Calculated properties

When an O atom (bonded to H and O, and to Si of the surface; donating an H bond to O) of intact adsorbed H2O2 on dehydrated amorphous SiO2 with strained, exposed Si sites and 1.4 free OH/nm² (at a coverage of 0.69/nm²) is calculated with PBEsol ΔSCF on r2SCAN+rVV10 geometries (remark: its lab check passed, but had no case like this; one small patch, and a learned potential made the glass; the surface is metastable, as it has a lower form; less sure, as electrons probably drifted into a level that the hole pulls down), the core-level O 1s binding energy (from the vacuum level of the adsorbate-free surface, calibrated to one measured line) is 541.62 eV and the core-level O 1s binding-energy shift (relative to the substrate's own line) is 3.45 eV.